Simulation summary

- theta-aluminum oxide, (V<sub>O</sub>–Ga<sub>Al</sub>) defect complex, charge -1, spin 1/2, on the Al site with 4 O at a mean 1.77 Å and the O site with 3 Al at a mean 1.79 Å, about C1 symmetry, nucleus: Al with 3 O at 1.81 to 1.88 Å and 1 Ga at 2.42 Å, 2.99 Å from the atom with the most spin: HSE (remark: the isotropic part lacks core polarization) principal ²⁷Al hyperfine value (smallest in size) -15.8 MHz, principal ²⁷Al hyperfine value (middle in size) -18.0 MHz, principal ²⁷Al hyperfine value (largest in size) 35.3 MHz
- AlN (aluminum nitride), (S<sub>N</sub>–Li<sub>Al</sub>) defect complex, charge 0, spin 1/2, about Cs symmetry, nucleus: Al with 4 N at 1.89 to 1.90 Å, 1.89 Å from the atom with the most spin: HSE (remark: the isotropic part lacks core polarization) principal ²⁷Al hyperfine value (smallest in size) -24.4 MHz, principal ²⁷Al hyperfine value (middle in size) -26.2 MHz, principal ²⁷Al hyperfine value (largest in size) -26.8 MHz
- HfZrO<sub>4</sub> (HZO) (space group No. 7), (F<sub>O</sub>–Al<sub>Zr</sub>) defect complex, polar orthorhombic phase, Hf and Zr in alternate (001) planes, charge -1, spin 1/2, on the O site with 1 Hf and 2 Zr at a mean 2.11 Å, about C1 symmetry, nucleus: Al with 5 O at 1.90 to 1.98 Å and 1 F at 1.93 Å, part of the defect, 3.95 Å from the atom with the most spin: HSE (remark: the isotropic part lacks core polarization) principal ²⁷Al hyperfine value (smallest in size) -0.13 MHz, principal ²⁷Al hyperfine value (middle in size) -0.46 MHz, principal ²⁷Al hyperfine value (largest in size) -1.08 MHz
- h-BN (space group P63/mmc), Al on B's site next to Si on B's site, at the measured lattice, charge 0, spin 1/2, about C1 symmetry, nucleus: Al with 4 N at 1.75 to 2.07 Å, part of the defect, 2.78 Å from the atom with the most spin: HSE (remark: the isotropic part lacks core polarization) principal ²⁷Al hyperfine value (smallest in size) -2.59 MHz, principal ²⁷Al hyperfine value (middle in size) -4.21 MHz, principal ²⁷Al hyperfine value (largest in size) -4.81 MHz
- monoclinic hafnia, (Si<sub>Hf</sub>–Al<sub>Hf</sub>) defect complex, charge 0, spin 1/2, about C1 symmetry, nucleus: Al with 6 O at 1.86 to 2.01 Å, part of the defect, 4.95 Å from the atom with the most spin: HSE (remark: a lower, rearranged state exists; the isotropic part lacks core polarization) principal ²⁷Al hyperfine value (smallest in size) -0.20 MHz, principal ²⁷Al hyperfine value (middle in size) -0.22 MHz, principal ²⁷Al hyperfine value (largest in size) 0.72 MHz